Calculated properties

[HSE06] GaN, Li_Ga–F_i, M_tot = 1 μ_B at q = 0, M_tot = 0 μ_B at q = -1 (remark: the same atoms are lower as another defect; such barriers missed their lab check, and real ones can be far lower): classical electron-capture energy barrier from the crossing of the configuration-coordinate curves, initial charge 0 = 0.67 eV, Marcus electron-capture barrier, q = 0 = 0.74 eV, Marcus barrier height for hole trapping at the defect with charge -1 = 0.03 eV
[HSE06] β-Ga2O3 in C2/m, no. 12, C_O–v_O, 4-fold Ga-coordinated O site (mean distance 2.01 Å) and 3-fold Ga-coordinated O site (mean distance 1.87 Å), total magnetic moment 1 μB for q = -1 and 0 μB for q = -2, metastable configuration for q = -1 (remark: one charge is never the lowest (negative U); the carrier changes its orbital on the way; the host also self-traps holes; from an extrapolated curve; such barriers missed their lab check, and real ones can be far lower): classical barrier for hole capture at charge state -2 (configuration-coordinate diagram) = 1.15 eV
[HSE06] α-quartz SiO2 in P3221, F on O's site next to a vacancy of O, net spin 0 μB at charge +3 and 1 μB at charge +2, in a metastable form at charge +3 (remark: one charge is never the lowest (negative U); the pair isn't bound at some charges; an unsure charge correction; the carrier changes its orbital on the way; one vibration describes it poorly; such barriers missed their lab check, and real ones can be far lower): classical barrier for hole capture at charge state +2 (configuration-coordinate diagram) = 0.31 eV, Marcus barrier height for hole trapping at the defect with charge +2 = 0.29 eV
[r2SCAN] ZnO, Sn_Zn–H_i, M_tot = 1 μ_B at q = +2, M_tot = 0 μ_B at q = +1 (remark: one charge is never the lowest (negative U); the pair isn't bound at some charges; from an extrapolated curve; such barriers missed their lab check, and real ones can be far lower): classical electron-capture energy barrier from the crossing of the configuration-coordinate curves, initial charge +2 = 0.08 eV, Marcus electron-capture barrier, q = +2 = 0.10 eV, Marcus barrier height for hole trapping at the defect with charge +1 = 0.14 eV